Task: estimate the PBEsol result for Ag15In4Sb (P4/mmm).
Answer: average DOS within approximately ±0.4 eV of the Fermi level 0.294 states/eV per atom

Q: What does MS-PBEl give for TiTaCr (Imma, no. 74)?
A: The average DOS within approximately ±0.4 eV of the Fermi level is 0.945 states/eV per atom.

Task: estimate the PBEsol result for Mn4Fe3Ni5 (Cm, no. 8) (remark: not the ground state; doubtful).
Answer: average DOS within approximately ±0.4 eV of the Fermi level 1.296 states/eV per atom, spin polarisation of the electronic states near the Fermi level -6.70 % and highest spin moment of any atom 2.102 Bohr magnetons

Task: estimate the HSE06 result for MgScAu2Si2 (Amm2, no. 38).
Answer: average DOS within approximately ±0.4 eV of the Fermi level 0.251 states/eV per atom

Q: What does PBEsol give for Y5SnSe4 (I4/m)?
A: The average DOS within approximately ±0.4 eV of the Fermi level is 0.408 states/eV per atom.

Q: What does vdW-DF-cx give for a Pb_Mg center in Mg2LaInSi (I4mm, no. 107) (site fraction 1/10)?
A: The average DOS within approximately ±0.4 eV of the Fermi level is 0.490 states/eV per atom.

Q: What does SOGGA give for W substituting for Ta in TaRhNiZn (I-4m2) (1 in 8) (remark: doubtful: the average over energy may be far from the value at the Fermi level itself, and can even change the other way)?
A: The average DOS within approximately ±0.4 eV of the Fermi level is 0.594 states/eV per atom.

Task: estimate the HSE06 result for a W_Ta⁰ center (site 3 of 3) in Ta5WMo6 (Immm, no. 71) (24-atom host supercell).
Answer: average DOS within approximately ±0.4 eV of the Fermi level 0.472 states/eV per atom